Calculated properties

Zr4C3N (R-3m) | r2SCAN meta-GGA | 4d-projected local density of states at the Fermi level per eV per zirconium atom: 0.18 | 2p-projected local density of states at the Fermi level per eV per carbon atom: 0.090 | 2p-projected local density of states at the Fermi level per eV per nitrogen atom: 0.070
Ca₂Pd₃Bi (R3̄m, rhombohedral) | r2SCAN meta-GGA | 3d-projected local density of states at the Fermi level per eV per calcium atom: 0.29 | 4d-projected local density of states at the Fermi level per eV per palladium atom: 0.18 | 6s-projected local density of states at the Fermi level per eV per bismuth atom: 0.10 | 6p-projected local density of states at the Fermi level per eV per bismuth atom: 0.27
Zr₄CuZn (P4/mcc, tetragonal) | r2SCAN meta-GGA | 4d-projected local density of states at the Fermi level per eV per zirconium atom: 1.39 | 3d-projected local density of states at the Fermi level per eV per copper atom: 0.19 | 3d-projected local density of states at the Fermi level per eV per zinc atom: 0.025
W₃FeB₃ (Cmcm, orthorhombic) | r2SCAN meta-GGA | 5d-projected local density of states at the Fermi level per eV per tungsten atom: 0.48 | 3d-projected local density of states at the Fermi level per eV per iron atom: 0.81 | 2p-projected local density of states at the Fermi level per eV per boron atom: 0.072
CoMn₂Te₄ (C2/m, monoclinic) | r2SCAN meta-GGA | 3d-projected local density of states at the Fermi level per eV per cobalt atom: 0.35 | 3d-projected local density of states at the Fermi level per eV per manganese atom: 0.15 | 5s-projected local density of states at the Fermi level per eV per tellurium atom: 0.011 | 5p-projected local density of states at the Fermi level per eV per tellurium atom: 0.44
Sr₃Sc₂HfAs₆ (C2/m, monoclinic) | r2SCAN+rVV10 | 4d-projected local density of states at the Fermi level per eV per strontium atom: 0.21 | 3d-projected local density of states at the Fermi level per eV per scandium atom: 0.17 | 5d-projected local density of states at the Fermi level per eV per hafnium atom: 0.15 | 4s-projected local density of states at the Fermi level per eV per arsenic atom: 0.006 | 4p-projected local density of states at the Fermi level per eV per arsenic atom: 0.59
Mn₃O₂F₄ (C2, monoclinic) | r2SCAN+U | 3d-projected local density of states at the Fermi level per eV per manganese atom: 0.27 | 2p-projected local density of states at the Fermi level per eV per oxygen atom: 0.19 | 2p-projected local density of states at the Fermi level per eV per fluorine atom: 0.040
LaCu₂SnN (Cmcm, orthorhombic) | r2SCAN meta-GGA | 5d-projected local density of states at the Fermi level per eV per lanthanum atom: 0.14 | 4f-projected local density of states at the Fermi level per eV per lanthanum atom: 0.052 | 3d-projected local density of states at the Fermi level per eV per copper atom: 0.13 | 5s-projected local density of states at the Fermi level per eV per tin atom: 0.051 | 5p-projected local density of states at the Fermi level per eV per tin atom: 0.52 | 2p-projected local density of states at the Fermi level per eV per nitrogen atom: 0.16